Formula & Space group & Case & Theory & Result \\
\hline
CrTiSbO$_6$ & #102 & - & r2SCAN+U & D$_{calc}$ 5.47 g/cm^3; formation energy with respect to competing phases 2 meV per atom \\
L12 TaCo$_3$ & #221 & (100) surface plane & r2SCAN meta-GGA & γ$_{surf}$ 2.73 J m-2 \\
Y$_3$Fe$_4$Al$_2$ & #2 & - & r2SCAN meta-GGA & maximum atomic magnetic moment μ$_{max}$ 2.70 μB; μ$_{0M}$ 0.00 T; abs(P(E$_F$)) 0.00 %; energy by which FM order is favored over the best competing order -51 meV per magnetic atom \\
Ni3Ga & Pm-3m & - & r2SCAN meta-GGA & volume 11.1 Å^3/atom \\